DFT results

Q: What does PET-OMat-S (machine-learned potential) give for hexagonal MnPd₅ (P-62m) (remark: not the ground state)?
A: The lowest zone-centre optic mode frequency (negative when imaginary) is 96.47 1/cm.

Task: estimate the PBEsol result for Hf4PtPd (P4/mmm) (+2.4% uniaxial strain along [001]).
Answer: DOS near EF (about ±0.2 eV) 0.572 states/eV per atom and σ_uniaxial (tensile > 0) 1.978 GPa

Task: estimate the evGW@r2SCAN result for orthorhombic InGaPSb (Pmm2).
Answer: theoretical band gap Eg 0.7 eV

Task: estimate the rigid-ion Morse (force field) result for orthorhombic SrZn₂O₃ (Immm) (biaxial ε∥ = -4.5%, (001) plane).
Answer: strain energy Es 35.65 meV per atom and average in-plane normal stress (+ tensile, − compressive) -11.42 GPa